DFT results

compound; space group; case; functional; remark; ΔE_sub [eV]
Sc4Ge2O; I4/mmm; tin dopant on a germanium site, 1 in 10; HSE06; -; 0.3
CuHg2InS4; Pmn21; Si substituting for In, 1 in 4; optB86b-vdW; doubtful: it includes the strain energy of another functional's geometry; 0.7
CuBiSe2; Pnma; As substituting for Se (4-fold site), 1 in 16; PBEsol; -; 1.0
RbLaTl2Br6; R3; Cs substituting for Rb, 1 in 4; r2SCAN+D3(BJ); -; 0.0
InVTiC; P-3m1; zinc dopant on an indium site, 1 in 8; HSE06; -; 0.1
GeSiC; Cm; boron dopant on a carbon site (site 1 of 2), 1 in 12; PBEsol; -; -1.3
MoWTe4; P-6m2; iodine dopant on a tellurium site (next to 3 Mo), 1 in 16; r2SCAN+rVV10; -; 0.8
Hf2Ge; I4/mcm; Au substituting for Ge, 1 in 8; SCAN+rVV10; doubtful: it includes the strain energy of another functional's geometry; 1.0
Sc2YN3; P-3m1; aluminum dopant on a scandium site, 1 in 8; TPSS; doubtful: it includes the strain energy of another functional's geometry; 2.5
eulytine (Bi4Si3O12); -; palladium dopant on a silicon site, 1 in 6; PBEsol; -; 10.0
Zr5S2Se8; P-1; bismuth dopant on a sulfur site, 1 in 4; r2SCAN; doubtful: it includes the strain energy of another functional's geometry; 3.3
PtLaAs; P63/mmc; aluminum dopant on a platinum site, 1 in 8; LDA; doubtful: it includes the strain energy of another functional's geometry; 1.8